Ba4InIrO8 (space group Cmmm), (111) surface, ending in O over 2 Ba by r²SCAN -> surface energy 0.93 J/m²
TbAu2Si2 (space group I4/mmm), (101) surface, ending in half a plane of Tb over Au by r²SCAN -> surface energy 1.14 J/m²